DFT results

r²SCAN+rVV10 predicts that CaSn3O4 in Cm (at 2 GPa) has a conduction-band effective mass of 1.34 mₑ.